DFT results

At the r2SCAN+rVV10 level, the reaction SbH3(g) → SbH2* + H* (dissociative adsorption) at the two atoms of one dimer (bare Si and bare Si) on Cl-terminated Si(001)-2×1 (except at the reaction site) (cell area 2.36 nm²) shows a change in the cell's outward dipole (at the transition state, from the surface before the step) of 0.45 e Å, a Hirshfeld charge of the reacting Sb atom (at the transition state) of 0.33 e, a Hirshfeld charge of the reacting H atom (at the transition state) of -0.03 e and a change in the cell's outward dipole (with the products adsorbed, from the surface before the step) of 0.17 e Å.